Computed values

* CNH₂ adsorbed on the Al/Co-terminated CoAl(110) surface: optB88-vdW//rev-vdW-DF2 (remark: the same calculation in rev-vdW-DF2 missed its lab check) formation energy relative to CH₄(g), NH₃(g) and H₂(g) 0.67 eV
* interstitial O in amorphous InGaZnO4 (cooled at 270 K/ps), at a site where it rests at charge 0 as a peroxide ion, with O bonded to Zn at 2.00 Å, In at 2.07 Å, Ga at 2.30 Å, and O bonded to Ga at 1.95 Å, In at 2.31 Å, In at 2.56 Å, Fermi level at the conduction band minimum, against ½O2: DD-PBE0 (remark: a learned potential made the glass; not checked against measurements, and a related check on crystals missed; a single hole may be bound too weakly; one site in one model) E_form, charge state -1 -0.01 eV